With r2SCAN, we obtain for CaCuSi in P63/mmc, hexagonal a bulk modulus of 69 GPa. Calculations on Li2Ga7 in C2/m, monoclinic with r2SCAN yield a bulk modulus of 54 GPa. Calculations on Mg3B2 in P63/mmc with r2SCAN yield a bulk modulus of 79 GPa. Calculations on SiPN3 in P21, monoclinic with r2SCAN yield a bulk modulus of 147 GPa.